Task: estimate the r2SCAN meta-GGA result for BaSn4(PO4)6 [R-3].
Answer: electron mass m* in the basal (ab) plane 0.59 m₀ and electron effective mass along [001] 0.51 m₀

Task: estimate the r2SCAN+rVV10 shifted to the HSE06 gap result for Pb2TeBr2 [P-3m1].
Answer: long-wavelength index of refraction 2.89, ε∞ 8.35, index of refraction at 589 nm 3.34, optical anisotropy Δn in the long-wavelength limit 0.135, birefringence at 589 nm 0.229 and direct-transition absorption onset at α = 1 × 10⁴ cm⁻¹ 2.59 eV

Task: estimate the r2SCAN meta-GGA result for Fe2AlGe [Pm-3m].
Answer: 3d-projected electron count per Fe site in the occupied bands 7.1, Fe 3d-band center vs. EF (occupied states) -1.99 eV, 3p-projected electron count per Al site in the occupied bands 2.3, Al 3p-band center vs. EF (occupied states) -4.38 eV, 4s-projected electron count per Ge site in the occupied bands 1.3 and Ge 4s-band center vs. EF (occupied states) -10.13 eV

Task: estimate the r2SCAN meta-GGA result for Cu1 Pt1 Y2 [P2₁/m, no. 11].
Answer: plasma frequency 3.78 eV, square root of the mean-square Fermi velocity 4.56 ×10⁵ m/s, ρ0 × λ 16.8 ×10⁻¹⁶ Ω m², lowest plasma frequency ωp 2.89 eV, ωp,max 4.47 eV and product of resistivity and electron mean free path along the most favourable axis 12.8 ×10⁻¹⁶ Ω m²